DFT results

RbLiMgO2 (C2/m, no. 12), pair: Li Mg by a learned potential -> cost of the cheapest exchange of two atoms by a learned potential, in cells that it relaxed and DFT didn't 0.45 eV, height of the lowest other order in the smallest cells, or in any if it lies clearly below the crystal, by a learned potential, in cells that it relaxed and DFT didn't 14 meV per atom
Pd4Ag7Au (P-1, no. 2), pair: Ag Pd by a learned potential -> cost of the cheapest exchange of two atoms by a learned potential, in cells that it relaxed and DFT didn't -0.05 eV, height of the lowest other order in the smallest cells, or in any if it lies clearly below the crystal, by a learned potential, in cells that it relaxed and DFT didn't -10 meV per atom
HfTi2N3 (Immm), pair: Hf Ti by a learned potential -> cost of the cheapest exchange of two atoms by a learned potential, in cells that it relaxed and DFT didn't -0.01 eV, height of the lowest other order in the smallest cells, or in any if it lies clearly below the crystal, by a learned potential, in cells that it relaxed and DFT didn't -5 meV per atom